Simulation summary

beta-N₄Si₃ (P6₃/m, #176), C on the Si site complexed with C on the Si site, ground-state structure at each charge state q by DFT-HSE06 (remark: the supercell may bias an open shell's anisotropy; not checked against measurements) => change in formation energy at a hydrostatic volume change of -1.5% (charge +1, Fermi level at the valence band top) -378 meV, change in formation energy at a hydrostatic volume change of +1.5% (charge +1, Fermi level at the valence band top) 358 meV, change in formation energy at -2% biaxial strain in the (001) plane (charge +1, Fermi level at the valence band top) -455 meV, change in formation energy at +2% biaxial strain in the (001) plane (charge +1, Fermi level at the valence band top) 305 meV, change in formation energy at -1% strain under uniaxial stress along [100] in the most favourable orientation (charge +1, Fermi level at the valence band top) -165 meV, change in formation energy at +1% strain under uniaxial stress along [100] in the most favourable orientation (charge +1, Fermi level at the valence band top) -56 meV